DFT results

rev-vdW-DF2 run on I elimination from cyclo[CH(SiI)CHCHCHCH]* to give cyclo[CH(Si)CHCHCHCH]* + I* on the Si-terminated (011) face of IrSi (b < a < c) finished: stretched I-Si bond length in the TS geometry (bond breaking) = 5.42 Å, absolute value of the transition-state imaginary frequency, frozen slab = 34 1/cm, net adsorbate charge at the transition state from Bader analysis = -0.61 e, ZPE correction to the forward barrier = -0.03 eV
DD-r2SCAN run on wurtzite zinc oxide, Mo substituting for Zn, charge-state-specific ground-state geometry (remark: not checked against measurements) finished: relaxation volume (charge state +3, electron reservoir at the VBM) = 17.0 Å3, trace of the relaxation volume tensor for q = +3, E_F at the CBM = 24.4 Å3, dE_f/dε_∥ ((001) biaxial strain, tension positive, charge state +3, E_F = E_VBM) = -268 meV/%, lowest slope of formation energy vs. tensile strain among defect orientations, uniaxial stress along [100], charge +3, Fermi level at the valence band maximum = -75 meV/%, max ∂E_form/∂ε for [100] uniaxial stress, tension positive, maximum taken over orientations, charge state q = +3, ε_F = VBM = -70 meV/%
r2SCAN on r2SCAN+rVV10 geometries run on hydroxylated monoclinic HfO2(-111), with 2.3 terminal OH and 2.3 bridging OH per nm², C atom (bonded to H, O and C, and to O of the surface) of intact adsorbed butanal, coverage 0.76 per nm² (remark: a bond of the surface opens) finished: Bader charge on C in the ground state = 1.07 e, final-state partial charge on C from Bader analysis, including the charge of the core hole = -0.03 e, adsorbate's uptake of Bader electrons in response to core ionisation (overstates the charge transfer) = 0.62
ωB97M-V//ωB97X-D3(BJ) run on loss of I⁻ from TiClI on gas-phase electron attachment to leave neutral TiCl (remark: not checked against measurements) finished: 0 K thermochemical threshold energy = 0.59 eV
DD-RSH-CAM run on PZT 50/50 (R3m, No. 160), Cr substituting for Zr finished: Cr–O nearest-neighbour bond length for charge +2 = 1.60 Å, magnitude of the Cr displacement from its lattice site for defect charge +2 = 0.44 Å, Cr–O nearest-neighbour bond length for charge +1 = 1.58 Å, magnitude of the Cr displacement from its lattice site for defect charge +1 = 0.28 Å, Cr–O nearest-neighbour bond length for charge 0 = 1.74 Å, magnitude of the Cr displacement from its lattice site for defect charge 0 = 0.13 Å
HSE run on wurtzite BeO doped with 25% Mg on the cation sites, stress-free, Be₃₆Mg₁₂O₄₈ SQS supercell, one configuration (remark: not checked against measurements) finished: ε_11^S (static, ⊥ c) = 7.58, static dielectric constant parallel to c at constant strain, ε_∥^S = 9.60, high-frequency relative permittivity ε_∞ perpendicular to c = 2.89, electronic dielectric constant along [0001] = 2.94
transition-state theory on ωB97M-V//r2SCAN+rVV10 run on a-SiO₂ slab with 4.1 surface OH per nm², NH3 adsorbed on a full inhibitor layer of (dimethylamino)trimethylsilane (bound by SiMe3(NMe2) + H* → SiC3H9* + C2H7N; 2.8 per nm²), 1.45 nm² surface unit cell, gas-phase pressure of 10 Pa (remark: r2SCAN+rVV10 missed its lab check on layers' densities and losses; one patch of a glass that a learned potential made; the slab has a lower form) finished: common logarithm of the fraction of sites occupied by the intact molecule at equilibrium at 250 °C, disregarding reactions = -7.8
rev-vdW-DF2 run on Ag adatom defect in free-standing monolayer phosphorene (remark: not checked against measurements) finished: E_form (neutral, fcc Ag reference) = 1.42 eV
optB88-vdW//rev-vdW-DF2 run on CH₃C(CH)CH₂ on Al/Ni-terminated NiAl(110) (remark: the same calculation in rev-vdW-DF2 missed its lab check) finished: formation energy referenced to gas-phase CH₄ and H₂ = 3.78 eV
RPBE//r2SCAN+rVV10 run on (2×1)-reconstructed Si(100) carrying one H on every dimer atom, etch step Cl2(g) → Cl (on a further Si) + Cl (on the site's own Si and its neighbour Si), with the surface's Si-Si (the named bond) parted (the first reaction of Cl2 near the Si-Si dimer bond of (*Si)2(*SiH)SiCl), in-plane supercell area: 1.18 nm2 (remark: not checked against measurements) finished: E_ads before reaction (negative = bound) = 0.12 eV, reaction energy relative to the separated reactants = -0.67 eV
dielectric-dependent range-separated hybrid r2SCAN run on Ga on W's site in free-standing monolayer 2H-WS2 (remark: such values missed their lab check) finished: charge-state transition level (1−/2−) referenced to the VBM = 2.58 eV, charge-state transition level (1−/2−) under the CBM = 0.34 eV, absolute (-1/-2) transition level (vacuum level = 0) = -3.85 eV
ωB97X-D3(BJ) run on gaseous ZrOCl⁺, singlet, cation of: chlorooxozirconium finished: Hirshfeld charge on Zr = 1.39 e, Hirshfeld charge on O = -0.33 e, Hirshfeld charge on Cl = -0.07 e
ωB97X-D3(BJ) run on gaseous WO(NH2)2, name: diamidooxotungsten finished: r(W-O) = 1.679 Å, distance from central W to ligand N = 1.930 Å, N-W-N bond angle = 131 deg, angle between the W–N and W–O bonds = 115 deg
r²SCAN run on a-Ga₂O₃, O atom (bonded to 3 Ga; 3.15 Å from the defect) at an O vacancy (charge +2; the missing O was bonded to 3 Ga; nearest metals Ga at 2.4 Å, Ga at 2.5 Å, Ga at 2.6 Å, Ga at 3.5 Å and Ga at 3.5 Å) (remark: not checked against measurements; a learned potential made the glass; includes a lasting rearrangement of the glass; without the cell's charged background, about 0.2 eV higher per unit of positive charge; with the core hole its sign may differ) finished: O 1s XPS binding energy shift (initial-state approximation) referenced to the mean of all O sites in the defect-free film = 0.26 eV, initial-state contribution to the O 1s binding energy shift, referenced to the same atom with no defect present = -0.25 eV
r²SCAN run on aluminum nitride (P6₃mc, No. 186), ordered alloy with boron at a site fraction x = 1/6 on the aluminum sublattice, wurtzite, charge-neutral Al₅BN₆ supercell, space group P31m, uniaxial tension along [0001], other stress components relaxed (remark: past the peak, where the crystal may have given way) finished: transverse strain along [2-1-10] at 9.1% tensile strain = -1.3 %
HSE06-D3(BJ) on r2SCAN+rVV10 geometries run on monolayer InSe on a polar monolayer of α-In2Se3-type Al2Te3, 1×1 on 1×1 cells, the polar layer strained to fit, the polar layer's dipole towards InSe, which lies on its fourfold side (remark: not checked against measurements) finished: V(top vacuum) − V(bottom vacuum) = 1.399 V
optB88-vdW//rev-vdW-DF2 run on acac ligand detachment from Rh(acac)3* to give Rh(acac)2* + acac* on Rh(111) with H preadsorbed at 5.1 × 10¹⁴ atoms/cm², 1.57 nm² cell, acac: acetylacetonate (remark: the same calculation in rev-vdW-DF2 missed its lab check on clean surfaces' barriers; DFT didn't follow the whole path) finished: E_TS − E_IS, with the adsorbed reactant as initial state = 0.94 eV
harmonic transition-state theory on RPBE//rev-vdW-DF2 run on reaction CH₃C(O)NCH* + O* → CH₃C(O)NC* + OH* on the Co(0001) surface (remark: a lower path, on which other bonds change too, may exist) finished: common logarithm of the rate constant of the forward reaction in s⁻¹ per site, at 200 °C and unit coverages = -0.4, common logarithm of the rate constant of the forward reaction in s⁻¹ per site, at 300 °C and unit coverages = 2.0, common logarithm of the rate constant of the forward reaction in s⁻¹ per site, at 400 °C and unit coverages = 3.8, lg(k_rev/s⁻¹) at 300 °C, site-normalised, unit coverages = -0.7
rev-vdW-DF2 run on the reaction CH3C(CH2)CH3* → CH3C(CH2)CH2* + H* on Cu(111) (remark: not checked against measurements) finished: reaction energy E_rxn, non-interacting separate adsorbates = 0.46 eV
RPBE//rev-vdW-DF2 run on the reaction Mo(CH3C(CH2)(CH3)N)* → Mo* + CH3C(CH2)(CH3)N* on Mo/Si-terminated tetragonal MoSi2(110) (remark: this method puts whole depositions too far uphill) finished: reaction energy E_rxn, non-interacting separate adsorbates = 0.02 eV
rev-vdW-DF2 run on Mo(cyclo[C(CHCH₃)CHCHCHCHCH]) adsorbed on Mo(110) finished: d_Mo–H of the adsorbed species = 2.12 Å
GGA-PBEsol run on ruthenium (P6₃/mmc, No. 194), Mo solute atom at the (0001) surface, non-reconstructed (01-19) vicinal with terraces of mean width 10.5 Å bounded alternately by A and B steps, Mo dopant on Ru sites in the edge row of the close-packed A step (square-faceted riser), line density 1 per 8.1 Å of step finished: magnetic moment on the Mo atom = 0.0 μ_B
RPBE + transition-state theory with r2SCAN vibrations run on AlCu (C2/m, No. 12), stoichiometric, monoclinic cell with β = 125° (remark: the same calculation in r2SCAN missed its lab check on diffusion in compounds; leaves out a mechanism that could be faster; a lower path may exist) finished: activation energy for net-transport (not tracer) diffusion of Al along the b axis at 300 °C = 1.51 eV, base-10 logarithm of the net-transport diffusion coefficient of aluminum along [010], as distinct from its tracer value, in cm²/s at 100 °C = -21.4, base-10 logarithm of the net-transport diffusion coefficient of aluminum along [010], as distinct from its tracer value, in cm²/s at 300 °C = -14.3, base-10 logarithm of the net-transport diffusion coefficient of aluminum along [010], as distinct from its tracer value, in cm²/s at 400 °C = -12.3
TASK run on O vacancy near the amorphous HfO₂/amorphous InGaZnO₄ interface, site in the amorphous InGaZnO₄ film, 6.5 Å off interface 2, bonds to 1 gallium, 1 indium and 1 zinc (remark: one site in one model; a metastable level in HSE06; the glass itself may hold the carrier; a nearby site is lower; a lower state of another sort isn't counted; a lower structure may be missing; the same calculation in HSE06 missed its lab check) finished: E(+2/+1) − E_V, with E_V of amorphous InGaZnO₄ = 1.55 eV
B2GP-PLYP-D3(BJ)//ωB97X-D3(BJ) run on gas-phase dissociation BMe(OtBu) → B(OtBu) + CH3 (remark: not checked against measurements) finished: BDE(0 K) = 2.33 eV
ωB97M-V/C-PCM//B3LYP-D4 run on the aqueous cleavage of the B-O bond of B(OH)2-OSi(OH)3 (a cluster model of borosilicate glass) by HF, 3 further explicit waters, etchant at 1 mol/L, associative path (remark: this method missed its lab check) finished: ΔG‡(25 °C, largest rise from reactants or any earlier minimum) = 50.1 kJ mol⁻¹, log₁₀(k_TST/s⁻¹) per bond (25 °C, [etchant] = 1 M) = 4.0
r2SCAN+SOC + Boltzmann transport with a constant mean free path run on LiPt3B (P-62m), r2SCAN structure (remark: the same calculation in r2SCAN missed its lab check; so anisotropic that a polycrystal's value can lie far from the mean) finished: ordinary R_H (B ∥ a, B → 0, 295 K) = 1.37 ×10⁻¹⁰ m³/C, normal Hall coefficient at 295 K in a weak magnetic field parallel to c (negative for n-type conduction) = -3.75 ×10⁻¹⁰ m³/C, ordinary Hall effect (OHE) coefficient averaged over orientations at 295 K (weak field, negative for electrons) = -0.340 ×10⁻¹⁰ m³/C
a collision-limit estimate on ωB97M(2)//PBE0-D3(BJ) run on gas-phase reaction GaI3 → GaI2 + I (remark: not checked against measurements) finished: maximum possible log10 k∞ at 200 °C, k∞ in s⁻¹ = -12.8, maximum possible log10 k∞ at 300 °C, k∞ in s⁻¹ = -7.6, maximum possible log10 k∞ at 400 °C, k∞ in s⁻¹ = -3.9
r2SCAN-D4//rev-vdW-DF2 run on gaseous ZnC8H19NO in the saturated vapor over solid Zn2(C6H14NO)2(Et)2 (C6H14NO has SMILES CC([O-])CCN(C)C), molecular crystal in the P-1 structure, primitive cell of 2 formula units (remark: the same calculation in rev-vdW-DF2 missed its lab check on differences between like compounds; melting and decomposition are ignored; this method overstates metal-organics' vapor pressures, on average over tenfold; the volume may be wrong, to judge by measurements) finished: mole fraction in the saturated vapor at a total pressure of 1 Torr = 2.8e-05
r2SCAN + a Boltzmann size-effect model run on CrB-type AlZr (Cmcm, No. 63), (011) single crystal, in-plane transport perpendicular to [100], fully diffuse surface scattering (p = 0) (remark: not checked against measurements; its bulk resistivity comes from a calculation that missed its lab check) finished: thin-film resistivity at 295 K and 5 nm thickness = 68.7 μΩ·cm, thin-film resistivity at 295 K and 10 nm thickness = 58.8 μΩ·cm, thin-film resistivity at 295 K and 20 nm thickness = 53.7 μΩ·cm
r2SCAN+rVV10 run on a-SiOC (9 at.% C, H-free, Si₄₂C₁₀O₆₄ supercell), one Ar atom, at rest in the deepest energy well of a single cell, centered 3.38 Å from the closest atom of the undisturbed matrix, with a closest contact of 3.39 Å between Ar and O (remark: the glass is a bond-switching model) finished: highest harmonic frequency of the guest (host atoms fixed) = 50 1/cm, harmonic wavenumber ν̃ of the 2nd highest guest mode in a rigid glass matrix = 40 1/cm
r2SCAN+rVV10 run on single Li atom on unsupported pristine trigonal-prismatic (1H) monolayer MoS₂ at 2% equibiaxial tensile strain, adatom binding site, substrate supercell of 81 atoms (remark: the spin state depends on the k-mesh) finished: HOMO energy relative to the vacuum level on the atom's side = -4.34 eV, E_LUMO − E_vac (atom side) = -4.26 eV